DFT results

| formula | symmetry | functional | remark | heat of formation [eV per atom] | lab value |
|---|---|---|---|---|---|
| Ag4Au2TaNbSe7S | Pm, #6 | r2SCAN | - | -0.47 | - |
| strontium chloride (SrCl2) | Pnma, #62 | TM | - | -2.64 | SrCl2 (Fm-3m): formation enthalpy -828 kJ/mol (standard enthalpy, from Born-Haber cycle data) |
| Au6CdAg | Cmmm, #65 | PBEsol | - | -0.09 | - |
| ScZrRuFe | F-43m | RPA@PBEsol | doubtful: it includes the strain energy of another functional's geometry | -0.37 | - |
| Hg4BeSe2Te3 | Imm2 | PBEsol | - | -0.19 | - |
| GaBNAs | P-6m2, #187 | r2SCAN+rVV10 | - | 0.05 | - |
| ordered AlP0.8As0.2 | I-4m2, #119 | MS-B86bl | - | -0.65 | - |
| Sr4HfGe3O12 | P-1, #2 | WC | doubtful: it includes the strain energy of another functional's geometry | -2.68 | - |